Formula  Symmetry  Case  Theory  Remark  Result
trimagnesium dinitride  Ia$\bar{3}$  N-site S, site 8a at 0 0 0  hybrid DFT (HSE06)  -  E(+/0) - E$_{VBM}$ 2.72 eV; E$_{CBM}$ - E(+/0) 0.03 eV
strontium magnesium tetrafluoride  Cmcm  (100) slab, SrMgF$_{4}$ termination above SrMgF$_{4}$, from the bulk band edges  hybrid DFT (HSE06)  -  electron affinity χ -0.1 eV
CoSbS$_{3}$  Pnma  Sb-site Sn  r2SCAN with HSE06 band edges  -  E(0/-) - E$_{VBM}$ 0.01 eV; E$_{CBM}$ - E(0/-) 1.04 eV
2H-moly disulfide  P6$_{3}$/mmc  pair made of a missing S atom and Mo-site Ti  hybrid DFT (HSE06)  -  binding energy for Ti$_{\mathrm{Mo}}$[0] + V$_{\mathrm{S}}$[0] -> (Ti$_{\mathrm{Mo}}$-V$_{\mathrm{S}}$)[0] (positive = bound) 0.41 eV; binding energy for Ti$_{\mathrm{Mo}}$[-] + V$_{\mathrm{S}}$[0] -> (Ti$_{\mathrm{Mo}}$-V$_{\mathrm{S}}$)[-] (positive = bound) 0.39 eV; binding energy for Ti$_{\mathrm{Mo}}$[2-] + V$_{\mathrm{S}}$[0] -> (Ti$_{\mathrm{Mo}}$-V$_{\mathrm{S}}$)[2-] (positive = bound) 0.27 eV
ScVO$_{2}$(SeO$_{3}$)$_{2}$  P2$_{1}$/c  hole trapped by its own lattice distortion  DFT (r2SCAN)  -  trapping energy 0.47 eV; level energy relative to the VBM (E − E$_{VBM}$) 1.32 eV; lattice deformation energy 0.85 eV; migration barrier 0.18 eV
La3Au3Bi4  I-43d  O on Bi's site  r2SCAN+rVV10 with HSE06 band edges  -  E(+/-) - E$_{VBM}$ 0.40 eV; E$_{CBM}$ - E(+/-) 0.38 eV; E(-/2-) - E$_{VBM}$ 0.59 eV; E$_{CBM}$ - E(-/2-) 0.18 eV; E(2-/3-) - E$_{VBM}$ 0.71 eV; E$_{CBM}$ - E(2-/3-) 0.06 eV
CaGe2O5  Pbam  Sm on Ca's site, in the growth that favours it most  r2SCAN with HSE06 band edges  -  formation energy ΔE$_{f}$ with the Fermi level at the center of the bandgap -1.13 eV
LaScSb  I4/mmm  -  r2SCAN+rVV10  -  volume 29 A^3/atom
yavapaiite-type BaHf(PO$_{4}$)$_{2}$  -  H interstitial  DD-RSH-CAM  further charges may be stable  E(+/-) - E$_{VBM}$ 6.28 eV; E$_{CBM}$ - E(+/-) 3.07 eV
Mg6Se5S  C2/m  Se vacancy, site 4g at 0 0.33 0  r2SCAN with HSE06 band edges  further charges may be stable  N$_{unpaired}$ (q = +2) 0.00; N$_{unpaired}$ (q = +1) 1; N$_{unpaired}$ (q = 0) 0.00
Ca$_{4}$MgSe$_{5}$  R$\bar{3}$m  (10$\bar{1}$7) slab, a half layer of Mg termination above Se  r2SCAN+rVV10  -  calculated band gap at the surface 2.49 eV
CaP  P-62m  Se on P's site, site 4h at 1/3 2/3 0.2  r2SCAN with HSE06 band edges  further charges may be stable  E(0/-) - E$_{VBM}$ 0.20 eV; E$_{CBM}$ - E(0/-) 0.80 eV
Ba$_{2}$SrZn$_{2}$Ga$_{2}$  R$\bar{3}$m  -  r2SCAN+rVV10  -  monolayer strain on release from the crystal -0.3 %; layer-to-layer distance in the crystal 12.46 angstrom; closest atomic contact between neighboring layers 4.80 angstrom
alpha-Al2O3  R-3c  As on Al's site  r2SCAN with HSE06 band edges  -  E(2+/0) - E$_{VBM}$ 3.67 eV; E$_{CBM}$ - E(2+/0) 4.42 eV; E(0/-) - E$_{VBM}$ 6.17 eV; E$_{CBM}$ - E(0/-) 1.92 eV; E(-/2-) - E$_{VBM}$ 6.64 eV; E$_{CBM}$ - E(-/2-) 1.46 eV
Ba$_{2}$CaAl$_{2}$P$_{4}$  C2/m  missing Ba atom  hybrid DFT (HSE06)  further charges may be stable  E(0/2-) - E$_{VBM}$ 0.24 eV; E$_{CBM}$ - E(0/2-) 0.77 eV
ferroelectric LiTaO3  R3c  W on Li's site  DD-RSH-CAM  -  zero-phonon line energy E$_{ZPL}$ for capture of a hole by the defect with charge +4 3.63 eV; Franck-Condon shift d$_{FC}$ for capture of a hole by a center of charge +4 1.53 eV; mean phonon energy ħω for hole capture at q = +4 78 meV; lower limit on the Huang–Rhys factor for hole capture by a center of charge +4 19.8; classical barrier height E$_{b}$ for nonradiative h⁺ capture at q = +4 0.71 eV; PL band maximum ħω_max for radiative capture of a VBM hole in charge state +4 2.09 eV